DFT results

crystal  space group  case  theory  remark  workfunction [eV]
Zr₂GaC(11-20)  No. 160  9.9 Å film  hybrid DFT (HSE06)  -  2.66
Zr₂Zn₂GaAl  -  (11-20)-oriented film, about 8 Å thick, with Mg for the outermost Al  AM05  -  3.73
Ti₂V₂W₃(10-11)  No. 166  3.7 Å film  DFT (r2SCAN)  -  3.60
Ti₂PdCu₂(110)  No. 129  4.5 Å film  DFT (r2SCAN)  -  4.33
LaIrAuGa₂(100)  No. 129  4.3 Å film  v2-sregTM  -  3.23
YIrZn(100)  No. 63  4.1 Å film  DFT-PBEsol  -  3.38
NbCo₃  -  (0001)-oriented film, about 14 Å thick  vdW-DF2  -  5.09
Cr₈Co(100)  No. 139  8.4 Å film  DFT (r2SCAN)  doubtful  3.72
LaCo2Zn5  -  (010) film, about 7 Å thick (on the ordered crystal's own axes), with Cd for the outermost Zn  HSEsol  -  3.81
Ti₂MoAu(110)  No. 225  4.5 Å film  r²SCAN+SOC  -  4.41
CaIrSn₃(100)  No. 107  7.1 Å film  r²SCAN+SOC  doubtful: the cells may differ in a second way, such as a distortion that only some of them made, so their differences needn't come from the stated change  4.17
ThBrCl  No. 11  2D sheet, 2 layers  r²SCAN+D3(BJ)  -  4.77